Computed values

TaCaO<sub>2</sub>N (Pmc2<sub>1</sub>) was studied in HSE06 hybrid DFT, where its ion-clamped dielectric constant equals 5.62, its optical refractive index equals 2.37, its birefringence Δn equals 0.382, its sub-bandgap reflectance equals 0.165 and its electronic dipole polarizability equals 8.88 Å³ per formula unit.

TiSc<sub>3</sub>Ag<sub>3</sub>Se<sub>8</sub> (R-3m) was studied in HSE06 hybrid DFT, where its ion-clamped dielectric constant equals 8.72, its optical refractive index equals 2.95, its birefringence Δn equals 0.309, its sub-bandgap reflectance equals 0.244 and its electronic dipole polarizability equals 59.2 Å³ per formula unit.

Fe<sub>2</sub>Nd<sub>2</sub>O<sub>3</sub>Se<sub>2</sub> (I4/mmm) was studied in r2SCAN meta-GGA, where its average vibrational frequency of the neodymium atoms equals 134 cm-1, its average vibrational frequency of the iron atoms equals 154 cm-1, its average vibrational frequency of the oxygen atoms equals 392 cm-1 and its average vibrational frequency of the selenium atoms equals 131 cm-1.

Within r2SCAN+SOC, electrons in Bi<sub>2</sub>Sr<sub>2</sub>Ba (P-3m1) (remark: The undoped crystal's own electrons and holes change the coefficient by 10 μV/K or more up to 10¹⁸ per cm³ at 900 K, and the second set's often at heavier doping and lower temperature too. Those values hang on the gap, and on giving electrons and holes the same relaxation time. r2SCAN usually makes a gap too narrow. HSE06 gives these bands a gap of 1.01 eV) is found to have a 900 K Seebeck coefficient when doped to 1e+18 carriers per cubic centimeter of -628 μV K⁻¹, a 900 K Seebeck coefficient when doped to 1e+19 carriers per cubic centimeter of -497 μV K⁻¹, a 900 K Seebeck coefficient when doped to 1e+20 carriers per cubic centimeter of -303 μV K⁻¹ and a 900 K Seebeck coefficient when doped to 1e+21 carriers per cubic centimeter of -126 μV K⁻¹.

Within r2SCAN meta-GGA, CsAsOF<sub>4</sub> (P2<sub>1</sub>/c) is found to have a strongest IR peak position of 611 cm-1, an IR intensity of the most intense mode of 257 km/mol, an IR intensity summed over all modes of 1608 km/mol and an ω<sub>LO</sub>,max of 733 cm-1.

Within r2SCAN meta-GGA, MnPdGe (P-62m) is found to have a relative change in cell parameter a (%) for a relative volume change of 1% of 0.18 and an axial strain ε<sub>c</sub> (%) at a volume strain of 1% of 0.65.

Within r2SCAN meta-GGA, Ba2DySbO6 (Fm-3m) (remark: without LO-TO splitting) is found to have a highest phonon wavenumber at q = 0 (without LO–TO splitting) of 764 cm-1.

Mo<sub>3</sub>Ba<sub>6</sub>O<sub>14</sub> (P3) was studied in r2SCAN+U (remark: has imaginary modes; without LO-TO splitting), where its highest phonon wavenumber at q = 0 (without LO–TO splitting) equals 904 cm-1.